Simulation summary

Compound	Space group	Method	Result
Sc2InS	R-3m	r²SCAN	electrons per atom (filled shells, Sc 3d) 1.9; band centre from the Fermi level (filled shells, Sc 3d) -2.40 eV; electrons per atom (filled shells, In 5s) 1.3; band centre from the Fermi level (filled shells, In 5s) -5.36 eV; electrons per atom (filled shells, In 5p) 2.4; band centre from the Fermi level (filled shells, In 5p) -2.04 eV
AgInHfS3	Cmcm	r²SCAN	electrons per atom (filled shells, S 3p) 4.7; band centre from the valence band top (filled shells, S 3p) -3.14 eV
Zr2TiNi3PdAs4	Pm	r²SCAN	electrons per atom (filled shells, Zr 4d) 3.2; band centre from the Fermi level (filled shells, Zr 4d) -3.00 eV; electrons per atom (filled shells, Ti 3d) 2.9; band centre from the Fermi level (filled shells, Ti 3d) -2.25 eV; electrons per atom (filled shells, Ni 3d) 8.9; band centre from the Fermi level (filled shells, Ni 3d) -2.20 eV
CoSbSe	Pmn21	r²SCAN	electrons per atom (filled shells, Co 3d) 7.9; band centre from the Fermi level (filled shells, Co 3d) -2.01 eV; electrons per atom (filled shells, Sb 5s) 1.7; band centre from the Fermi level (filled shells, Sb 5s) -9.69 eV; electrons per atom (filled shells, Sb 5p) 3.1; band centre from the Fermi level (filled shells, Sb 5p) -3.77 eV
Sr2NiAgN	P4/mmm	r²SCAN	electrons per atom (filled shells, Ni 3d) 8.7; band centre from the Fermi level (filled shells, Ni 3d) -2.20 eV; electrons per atom (filled shells, Ag 4d) 9.9; band centre from the Fermi level (filled shells, Ag 4d) -5.32 eV; electrons per atom (filled shells, N 2p) 4.5; band centre from the Fermi level (filled shells, N 2p) -3.89 eV
C13H6CrO5	P-1	r2SCAN+rVV10	electrons per atom (filled shells, Cr 3d) 5.2; band centre from the valence band top (filled shells, Cr 3d) -1.31 eV; electrons per atom (filled shells, H 1s) 0.7; band centre from the valence band top (filled shells, H 1s) -6.36 eV; electrons per atom (filled shells, C 2p) 2.5; band centre from the valence band top (filled shells, C 2p) -5.60 eV
NiFe2Se4	Cm	r²SCAN	electrons per atom (filled shells, Ni 3d) 8.6; band centre from the Fermi level (filled shells, Ni 3d) -2.72 eV; electrons per atom (filled shells, Fe 3d) 6.3; band centre from the Fermi level (filled shells, Fe 3d) -4.09 eV; electrons per atom (filled shells, Se 4p) 4.7; band centre from the Fermi level (filled shells, Se 4p) -3.63 eV
MoCrIr6	P-6m2	r²SCAN	electrons per atom (filled shells, Mo 4d) 5.2; band centre from the Fermi level (filled shells, Mo 4d) -3.74 eV; electrons per atom (filled shells, Cr 3d) 5.0; band centre from the Fermi level (filled shells, Cr 3d) -2.50 eV; electrons per atom (filled shells, Ir 5d) 7.8; band centre from the Fermi level (filled shells, Ir 5d) -3.96 eV